First-principles data

compound, space group, system, theory, lowest ω_opt(Γ) (< 0 if imaginary) [1/cm]
AlZn3, Pm-3m, on the lattice of AlPd3, HSE06, 124.9